Task: estimate the PBEsol result for tetragonal Al₂Pt₃Sc in P4/mmm, no. 123.
Answer: N(E) within ~0.2 eV of EF 0.435 states/eV per atom, direction-averaged Drude plasma frequency 6.282 eV, ωp (basal plane) 6.896 eV, c-axis unscreened plasma energy 4.825 eV, direction-averaged ρλ 9.890 10⁻¹⁶ Ω m² and in-plane ρλ product 7.946 10⁻¹⁶ Ω m²

Q: What does PBEsol give for tetragonal InAgS₂ in P-4m2, no. 115?
A: The ΔEf is -0.4 eV atom⁻¹.

Q: What does MACE-MPA-0 (machine-learned potential) give for Ag2ZnIn in Cmmm?
A: The lowest zone-center optical phonon frequency (negative if imaginary) is 29.89 cm^-1.

Q: What does PET-MAD-S 1.6 (machine-learned potential) give for cubic SnMoNb₆ in Pm-3, no. 200?
A: The compression modulus is 141 GPa.

Q: What does HSE06 give for cubic AlCo₂Si in Fm-3m, no. 225?
A: The N(E) within ~0.2 eV of EF is 0.194 states/eV per atom, the electron spin polarization in an energy window around EF is 27.44 %, the Hill shear modulus is 113.5 GPa, the VRH Young's modulus is 289.2 GPa, the elastic modulus C11 is 344.3 GPa and the elastic modulus C12 is 147.7 GPa.

Task: estimate the PET-OMAD-S (machine-learned potential) result for trigonal CuAuLu₂Ge₂ in P3m1, no. 156.
Answer: compression modulus 100 GPa

Q: What does HISS give for rhombohedral Sn₇Se₅Te₂ in R-3m, no. 166 (+6.75% shear strain between [11-20] and [0001])?
A: The computed energy gap is 0.0 eV.

Task: estimate the r2SCAN result for Pb2CuAuO4 in P4/mmm (on the lattice of Ba2CuAuO4).
Answer: lowest zone-center optical phonon frequency (negative if imaginary) -91.99 cm^-1

Q: What does RS-DDH give for CdZnSi2SbP3 in P1?
A: The computed energy gap is 1.5 eV.

Q: What does HSE06 give for tetragonal HgLiKS₂ in I-4m2, no. 119?
A: The ΔEf is -0.9 eV atom⁻¹.

Task: estimate the HISS result for cubic InCuAgSc in F-43m, no. 216.
Answer: compression modulus 98 GPa

Q: What does r2SCAN give for cubic CoCr₂ in Fd-3m, no. 227 (-1% biaxial strain in the (111) plane)?
A: The computed energy gap is 0.0 eV.